zinc-blende gallium arsenide, Mo at an interstitial site (Mo(i)), neutral, defect concentration 1 × 10²⁰ cm⁻³ by r2SCAN + T-matrix and Boltzmann transport (remark: this method missed its lab check) -> lattice thermal conductivity at 300 K (with only the defect's force-constant change, as if it had no mass) 23.1 W/(m K)
cubic aluminum antimonide, Si at the Sb position (SiSb), q = -1, n_def = 1 × 10²⁰ cm⁻³, no scattering by free carriers by HSE06 (partly with r2SCAN force constants) + T-matrix and Boltzmann transport (remark: the same calculation in r2SCAN missed its lab check on dopants that give free carriers) -> lattice thermal conductivity at 300 K (with only the defect's mass change) 35.7 W/(m K)